In-Ga-Zn oxide (amorphous, 1:3:6 metal atomic ratio), O atom (bonded to 2 Ga and 1 Zn; 3.29 Å from the defect) at interstitial H (charge -1; as H on metal; nearest metals Ga at 1.6 Å, Ga at 2.0 Å, Ga at 2.9 Å, In at 3.0 Å and Zn at 3.3 Å) | DFT-r2SCAN (remark: such values missed their lab check; a learned potential made the glass; usually not the lowest form at this charge) | quadrupole coupling C_Q of ¹⁷O: 5.55 MHz | field-gradient asymmetry η: 0.45
orthorhombic Sb2Se3 (No. 62), Cl_i center | DD-RSH-CAM (remark: the guest may have taken a host atom's site) | distance from the Cl atom to its nearest neighbour, Sb (charge +3): 2.54 Å | distance from the Cl atom to its nearest neighbour, Sb (charge +1): 2.56 Å
GaN(10-10), with one F on each top Ga and one H on each top N, after replacing 4.1 N per nm² by 3 F each, 0.99 nm² cell | HSE06//r2SCAN+rVV10 | shift of the vacuum level from the unmodified surface (against the potential deep in the slab): 1.32 eV
amorphous In-Ga-Zn oxide (In:Ga:Zn = 2:3:1), O atom (bonded to 2 Ga and 1 Zn; 1.70 Å from the defect) at interstitial H (charge +1; as a hydroxyl; nearest metals Ga at 2.6 Å, Ga at 2.6 Å, In at 2.7 Å, Zn at 2.8 Å and Ga at 2.8 Å) | DFT-r2SCAN (remark: not checked against measurements; a learned potential made the glass; includes a lasting rearrangement of the glass; without the cell's charged background, about 0.2 eV higher per unit of positive charge; with the core hole its sign may differ) | initial-state O 1s binding-energy shift (relative to its element's mean in the defect-free film): 0.15 eV | initial-state O 1s binding-energy shift (relative to the same atom without the defect): 0.38 eV
In-Ga-Zn oxide (amorphous, 4:1:1 metal atomic ratio), O atom (bonded to 3 In and 1 Ga at 1.96 to 2.44 Å), undefected host, quenched structure no. 6 | HSE06 on r2SCAN geometries (remark: such values missed their lab check; a learned potential made the glass) | quadrupole coupling C_Q of ¹⁷O: 3.67 MHz
GaSb (No. 216), one-dimensional strain normal to (110), laterally clamped | DFT-r2SCAN | distance between the Ga-Sb neighbours that the load stretches most (at 0% tensile strain): 2.657 Å | distance between the Ga-Sb neighbours that the load stretches most (at 1.2% tensile strain): 2.672 Å | distance between the Ga-Sb neighbours that the load stretches most (at 3% tensile strain): 2.697 Å | distance between the Ga-Sb neighbours that the load stretches most (at 6% tensile strain): 2.740 Å | distance between the Ga-Sb neighbours that the load stretches most (at 9% tensile strain): 2.788 Å | distance between the Ga-Sb neighbours that the load stretches most (at 12% tensile strain): 2.837 Å
polar orthorhombic (Pca21) ZrO2 with Ga on 6.25% of the cation sites and compensating vacancies on 1.56% of the O sites, clamped to the polar phase's (001) plane at -1% biaxial strain, in its own lowest orientation, one quasi-random Zr30Ga2O63 cell | r2SCAN+rVV10 | volume per cation site: 33.27 Å³ | mean in-plane stress (positive if tensile): -4.3 GPa
nitrogen vacancy with O added, close to the interface between SiO2 and Si3N4, distance from interface 1 into the amorphous SiO2: 1.1 Å | DFT-r2SCAN (remark: one site in one model; the same calculation in HSE06 missed its lab check) | transition level above valence band of amorphous Si3N4 (+1/0): 1.69 eV | transition level above valence band of amorphous Si3N4 (0/-1): 2.14 eV